With DFT (LDA), we obtain for As at the Te position (next to 3 Cd and 1 Mg) in Mg2Cd2STe3 (space group P1, triclinic) (1-in-12 replacement) a computed largest gap near E_F of 0.831 eV and a computed energy of the lowest unoccupied state relative to the highest occupied state of 0.000 eV.
Calculations on Br at the O position in 2H-barium nickelate (8.33% Br substitution) with PBEsol+U yield a total magnetization of the cell of 1 Bohr magnetons and a maximum atom-resolved spin moment of 0.836 Bohr magnetons.
Calculations on Fe at the Ir position (site 2 of 3) in MoIr2Co (space group Amm2, orthorhombic) (1-in-16 replacement) with DFT (r2SCAN) yield a lattice constant a of 4.300 angstrom, a cell length b of 5.418 angstrom, a c of 9.322 angstrom, an average distance from the impurity site to the 12 nearest atoms of 2.661 angstrom and an atomic volume change ΔΩ/Ω_0 of -0.678 %.
With DD-r2SCANH, we obtain for Al at the Ga position (site 3 of 4) in Ga4SeS3 (space group P-6m2, hexagonal) (1-in-32 replacement) a computed largest gap near E_F of 2.572 eV and a computed energy of the lowest unoccupied state relative to the highest occupied state of 2.572 eV.
Calculations on Hf2InB2 (space group Cmmm) with r2SCAN+SOC yield an enthalpy of formation of -0.7 eV atom⁻¹.
With DFT-PBEsol, we obtain for the (110) surface plane of Co5GaAl4 (space group P4/mmm, tetragonal) (t_film = 4.0 Å) an E_surf of 2.4 J/m2.
Calculations on the (001) surface of Ti2IrRh (space group Cmcm) (8.5 Å film) with DFT (r2SCAN) yield an electron work function of 4.5 eV.
With DFT (r2SCAN), we obtain for Al at the Ge position in Hf2Ge (space group I4/mcm, tetragonal) (1-in-8 replacement) an average DOS within approximately ±0.4 eV of the Fermi level of 0.447 states/eV per atom.
Calculations on B4NP2As (space group Cm, monoclinic) with DFT-PBEsol yield a volume per atom of 11 Å³ per atom.
With MACE-MPA-0 (machine-learned potential), we obtain for tetragonal strontium stannate an enthalpy of formation of -2.4 eV atom⁻¹.
With hybrid DFT (HSE06), we obtain for the (100) surface plane of AgHg2AlS4 (space group I-42m, tetragonal) (t_film = 5.8 Å) a computed minimum vertical band gap of 3.176 eV.
Calculations on Ti2Cu3Si (space group P63/mmc) with DFT-PBEsol (remark: without LO-TO splitting) yield an ω_max(Γ) of 410 cm⁻¹.
Calculations on the (110) surface plane of LaZnAl (space group C2/m, monoclinic) (t_film = 11.8 Å) with r2SCAN+SOC yield an electron work function of 3.1 eV.
With DFT-PBEsol, we obtain for Au at the Ti position in Ti6Ir7Al16 (space group Fm-3m, cubic) (1-in-6 replacement) an average DOS within approximately ±0.4 eV of the Fermi level of 0.569 states/eV per atom.
Calculations on BaAgSn (space group P213, cubic) with DFT-PBEsol yield a lowest ω_opt(Γ) (< 0 if imaginary) of 24.45 cm⁻¹.
With hybrid DFT (HSE06), we obtain for the (010) surface of V4W5 (space group C2/m) (4.3 Å film) an electron work function of 4.8 eV.
Calculations on Pb at the P position (site 2 of 2) in Nb2AsP (space group C2, monoclinic) (1-in-9 replacement) with hybrid DFT (HSE06) yield a computed energy of the lowest unoccupied state relative to the highest occupied state of 0.000 eV.
With DFT (LDA), we obtain for MgHg2Te3 (space group Imm2, orthorhombic) (remark: doubtful: the gap is so narrow that the bands may be crossed or inverted) a computed minimum vertical band gap of 0.105 eV.
Calculations on Mg substituting for Bi in LuBi2O4At (space group P4/mmm) (1 in 8) with r2SCAN+rVV10 (remark: doubtful: it includes the strain energy of another functional's geometry) yield a substitutional energy of -1.6 eV.
Calculations on Hf2TeSe7 (space group Pm, monoclinic) with DFT (r2SCAN) yield a computed VBM–CBM gap of 0.0 eV.
With DFT-PBEsol, we obtain for the (110) surface plane of SrMg2Y (space group P4/mmm, tetragonal) (t_film = 13.9 Å) an electron work function of 3.3 eV.
With MACE-MPA-0 (machine-learned potential), we obtain for Ti2AgCu3 (space group P3m1) a lowest ω_opt(Γ) (< 0 if imaginary) of 44.56 cm⁻¹.
With PET-OMat-S+D3(BJ) (machine-learned potential), we obtain for the (110) surface plane of ZrRuIrAl (space group F-43m, cubic) (t_film = 4.4 Å) an E_surf of 2.6 J/m2.
With DFT-PBEsol, we obtain for a neutral native Cr interstitial in CsCr5Se8 (space group C2/m, monoclinic) (supercell size: 28 atoms, reference: pure elements) (remark: doubtful: it relaxed to a cell whose proportions differ from the given one's by over 8%) a defect formation energy of 1.6 eV.